Computed values

* Ti(OiPr)4 adsorbed on β-Si3N4(0001) with 6.0 F and 6.0 NH per nm², coverage 0.67 per nm², intact: r2SCAN+rVV10 (remark: not checked against measurements) adsorption energy (negative if bound) -1.09 eV
* TaF5/Si(100)-(2×1) with OH and H on opposite ends of each dimer and every OH on the same side of the row, coverage 0.85 per nm², intact: ωB97M-V//r2SCAN+rVV10 (remark: not checked against measurements; counts from the monomer, though the vapour can be largely dimers) adsorption energy (negative if bound) -1.57 eV
* chlorine adatom on the (111) surface of iridium: r2SCAN+rVV10//rev-vdW-DF2 (remark: the same calculation in rev-vdW-DF2 missed its lab check) adsorption energy (negative if bound) -3.40 eV, formation energy (against HCl(g) and H2(g)) -1.13 eV
* HfI4 adsorbed on TiN(111), with a full layer of O in the places of the next N, coverage 1.08 per nm², intact: rev-vdW-DF2 (remark: not checked against measurements; an idealized termination; at best metastable, as a reacted form is lower in r2SCAN+rVV10; a bond of the surface opens) adsorption energy (negative if bound) -0.48 eV
* cyclo-[CH2CH2CH2CH2CH2] on Al-terminated RuAl(100): r2SCAN+rVV10//rev-vdW-DF2 (remark: the same calculation in rev-vdW-DF2 missed its lab check) adsorption energy (negative if bound) -0.41 eV, formation energy (against CH4(g) and H2(g)) 3.52 eV
* MeSO3H adsorbed on amorphous Al2O3 with 7.2 OH per nm², coverage 0.90 per nm², intact: r2SCAN+rVV10 (remark: not checked against measurements; one small patch, and a learned potential made the glass; the surface is metastable, as it has a lower form; at best metastable, as a reacted form is lower in r2SCAN+rVV10) adsorption energy (negative if bound) -1.47 eV
* MoO2Cl2 adsorbed on bare Pd(111), coverage 0.95 per nm², intact: vdW-DF2 (remark: the same calculation in r2SCAN+rVV10 missed its lab check; at best metastable, as a reacted form is lower in r2SCAN+rVV10) adsorption energy (negative if bound) -0.63 eV
* RhCl3 adsorbed on Rh(211): RPBE//rev-vdW-DF2 (remark: the same calculation in rev-vdW-DF2 missed its lab check; some starts fell apart, so it may be short-lived) adsorption energy (negative if bound) -4.25 eV, formation energy (against Rh(s), HCl(g) and H2(g)) -2.03 eV
* EtCpH adsorbed on Ni(111), EtCpH: 1-ethylcyclopentadiene: optB88-vdW//rev-vdW-DF2 (remark: the same calculation in rev-vdW-DF2 missed its lab check) adsorption energy (negative if bound) -1.73 eV, formation energy (against CH4(g) and H2(g)) 5.35 eV
* H2O/Ge(100)-(2×1) with SH and H on opposite ends of each dimer and every SH on the same side of the row, coverage 0.78 per nm², intact: r2SCAN+rVV10 (remark: not checked against measurements) adsorption energy (negative if bound) -0.47 eV
* CHF3* on m-HfO2(001) fluorinated with 7.6 bridging F per nm², coverage 0.95 per nm², intact: HSE06-D3//r2SCAN+rVV10 (remark: not checked against measurements; one of several forms of this termination; the surface is metastable, as it has a lower form) adsorption energy (negative if bound) -0.49 eV
* IrF5 adsorbate on the Al/Ir-terminated IrAl(110) facet: RPBE//rev-vdW-DF2 (remark: the same calculation in rev-vdW-DF2 missed its lab check; some starts fell apart, so it may be short-lived) adsorption energy (negative if bound) -4.63 eV, formation energy (against Ir(s), HF(g) and H2(g)) 1.48 eV
* PH3 on 1L h-BN, free-standing, coverage 0.74 per nm², intact: ωB97M-V//r2SCAN+rVV10 (remark: not checked against measurements) adsorption energy (negative if bound) -0.22 eV
* N2H4/MgO(100) adsorption system with a bare substrate, coverage 0.71 per nm², intact: ωB97M-V//r2SCAN+rVV10 adsorption energy (negative if bound) -0.89 eV
* Co(0001) with adsorbed POF3: rev-vdW-DF2 (remark: this method missed its lab check; some starts fell apart, so it may be short-lived) adsorption energy (negative if bound) -0.33 eV, formation energy (against H2O(g), PH3(g), HF(g) and H2(g)) -2.07 eV
* ZrCp(NMe2)3 adsorbed on bare Cu(111), coverage 0.67 per nm², intact: r2SCAN+rVV10 (remark: this method missed its lab check) adsorption energy (negative if bound) -1.74 eV
* RuO4 adsorbed on H-precovered Ru(0001) with 11.8 H atoms per nm², 1.02 nm² cell: RPBE//rev-vdW-DF2 (remark: the same calculation in rev-vdW-DF2 missed its lab check on clean surfaces; it may split as it lands) adsorption energy (negative if bound) -1.66 eV
* HBr adsorbed on a free monolayer of MoS2, coverage 0.72 per nm², intact: RPA+rSE@PBEsol//r2SCAN+rVV10 (remark: not checked against measurements) adsorption energy (negative if bound) -0.15 eV
* pyrrole adsorbed on bare C54-TiSi2(001), coverage 0.64 per nm², intact: rev-vdW-DF2 (remark: not checked against measurements; the thin slab distorts; the surface is metastable, as it has a lower form) adsorption energy (negative if bound) -1.20 eV
* TiCl4 adsorbed on a bare Si0.5Ge0.5(100) slab, p(2×2), dimers buckled, coverage 0.82 per nm², intact: HSE06-D3//r2SCAN+rVV10 (remark: the same calculation in r2SCAN+rVV10 missed its lab check; partly dissociated, with a bond stretched by over 18%; one random arrangement of the alloy; at best metastable, as a reacted form is lower in r2SCAN+rVV10) adsorption energy (negative if bound) -2.10 eV
* N2 on 4H-SiC(0001) terminated by one OH group per surface Si atom, coverage 1.02 per nm², intact: ωB97M-V//r2SCAN+rVV10 (remark: not checked against measurements; an idealized termination) adsorption energy (negative if bound) -0.11 eV
* MoO2I2 on Si-terminated hexagonal MoSi2(10-11): rev-vdW-DF2 (remark: this method missed its lab check) adsorption energy (negative if bound) -3.61 eV, formation energy (against Mo(s), HI(g), H2O(g) and H2(g)) -4.19 eV
* SiF2 adsorbed on Mo(321): r2SCAN+rVV10//rev-vdW-DF2 (remark: the same calculation in rev-vdW-DF2 missed its lab check) adsorption energy (negative if bound) -3.53 eV, formation energy (against HF(g), SiH4(g) and H2(g)) -4.38 eV
* Al(CH3CH(CH3)O)(N(CH3)2)2 adsorbed on Al-terminated γ-TiAl(110): RPBE//rev-vdW-DF2 (remark: the same calculation in rev-vdW-DF2 missed its lab check) adsorption energy (negative if bound) -1.28 eV, formation energy (against Al(s), CH4(g), H2O(g), NH3(g) and H2(g)) 5.04 eV